Simulation summary

Within r²SCAN, Ti3Zn7 (C2/m) is found to have an elastic modulus c46 of 16.1 GPa.

rhombohedral Y8CSe3S3 (R-3m, rhombohedral) was studied in r²SCAN, where its elastic modulus c11 equals 150 GPa, its elastic modulus c12 equals 41.0 GPa, its elastic modulus c13 equals 54.7 GPa, its elastic modulus c33 equals 133 GPa, its elastic modulus c44 equals 63.9 GPa and its elastic modulus c14 equals -19.3 GPa.

tetragonal Ga3Rh4MgSr2 (P-4m2, tetragonal) was studied in r²SCAN, where its elastic modulus c11 equals 148 GPa, its elastic modulus c12 equals 59.7 GPa, its elastic modulus c13 equals 80.8 GPa, its elastic modulus c33 equals 135 GPa, its elastic modulus c44 equals 36.8 GPa and its elastic modulus c66 equals 41.9 GPa.

triclinic Sr3Ca2P3O12F (P1, triclinic) was studied in r²SCAN, where its elastic modulus c11 equals 167 GPa, its elastic modulus c12 equals 52.9 GPa, its elastic modulus c13 equals 54.4 GPa, its elastic modulus c22 equals 142 GPa, its elastic modulus c23 equals 48.6 GPa and its elastic modulus c33 equals 141 GPa.

triclinic scandium thiophosphate (ScPS4) (P-1, triclinic) was studied in r2SCAN+rVV10, where its elastic modulus c11 equals 91.5 GPa, its elastic modulus c12 equals 7.7 GPa, its elastic modulus c13 equals 12.5 GPa, its elastic modulus c22 equals 71.9 GPa, its elastic modulus c23 equals 7.1 GPa and its elastic modulus c33 equals 27.3 GPa.

TlAuH2Cl8 (P-1) was studied in r2SCAN+rVV10, where its elastic modulus c11 equals 16.6 GPa, its elastic modulus c12 equals 5.5 GPa, its elastic modulus c13 equals 6.0 GPa, its elastic modulus c22 equals 17.1 GPa, its elastic modulus c23 equals 7.9 GPa and its elastic modulus c33 equals 27.3 GPa.

tetragonal bismuth(V) fluoride (BiF5) (I4/m, tetragonal) was studied in r2SCAN+rVV10, where its elastic modulus c11 equals 34.3 GPa, its elastic modulus c12 equals 13.0 GPa, its elastic modulus c13 equals 3.6 GPa, its elastic modulus c33 equals 246 GPa, its elastic modulus c44 equals 12.8 GPa and its elastic modulus c66 equals 16.8 GPa.

Within r²SCAN, monoclinic CuIr2Rh (C2/m, monoclinic) is found to have an elastic modulus c44 of 174 GPa, an elastic modulus c55 of 127 GPa, an elastic modulus c66 of 124 GPa, an elastic modulus c15 of 3.4 GPa, an elastic modulus c25 of 20.3 GPa and an elastic modulus c35 of -49.4 GPa.

LiSrGe2 (Pnma) was studied in r²SCAN, where its elastic modulus c11 equals 106 GPa, its elastic modulus c12 equals 27.2 GPa, its elastic modulus c13 equals 17.0 GPa, its elastic modulus c22 equals 79.8 GPa, its elastic modulus c23 equals 10.9 GPa and its elastic modulus c33 equals 92.9 GPa.

tetragonal Cu5PtPd4 (P4/mmm, tetragonal) was studied in r²SCAN, where its elastic modulus c11 equals 202 GPa, its elastic modulus c12 equals 171 GPa, its elastic modulus c13 equals 172 GPa, its elastic modulus c33 equals 200 GPa, its elastic modulus c44 equals 101 GPa and its elastic modulus c66 equals 97.6 GPa.

CaAu2Zn2 (P4/nmm) was studied in r²SCAN, where its elastic modulus c11 equals 75.5 GPa, its elastic modulus c12 equals 75.0 GPa, its elastic modulus c13 equals 83.0 GPa, its elastic modulus c33 equals 109 GPa, its elastic modulus c44 equals 18.3 GPa and its elastic modulus c66 equals 15.4 GPa.

Within r²SCAN, tetragonal Al5Rh4Zr (P4/mmm, tetragonal) is found to have an elastic modulus c11 of 316 GPa, an elastic modulus c12 of 111 GPa, an elastic modulus c13 of 130 GPa, an elastic modulus c33 of 249 GPa, an elastic modulus c44 of 121 GPa and an elastic modulus c66 of 101 GPa.

monoclinic Ta5ZrC6 (C2/m, monoclinic) was studied in r²SCAN, where its elastic modulus c11 equals 603 GPa, its elastic modulus c12 equals 164 GPa, its elastic modulus c13 equals 194 GPa, its elastic modulus c22 equals 605 GPa, its elastic modulus c23 equals 193 GPa and its elastic modulus c33 equals 576 GPa.

gamma-Ti3O5 (C2/c) was studied in r2SCAN+U, where its elastic modulus c44 equals 96.1 GPa, its elastic modulus c55 equals 84.3 GPa, its elastic modulus c66 equals 96.8 GPa, its elastic modulus c15 equals 34.9 GPa, its elastic modulus c25 equals 2.4 GPa and its elastic modulus c35 equals -8.2 GPa.

tetragonal AuSrF4 (I4/mcm, tetragonal) was studied in r²SCAN, where its elastic modulus c11 equals 87.2 GPa, its elastic modulus c12 equals 56.0 GPa, its elastic modulus c13 equals 57.7 GPa, its elastic modulus c33 equals 109 GPa, its elastic modulus c44 equals 25.3 GPa and its elastic modulus c66 equals 27.0 GPa.

Within r²SCAN, triclinic Ag2Te4O11 (P-1, triclinic) is found to have an elastic modulus c45 of -15.1 GPa, an elastic modulus c46 of 3.3 GPa and an elastic modulus c56 of 1.2 GPa.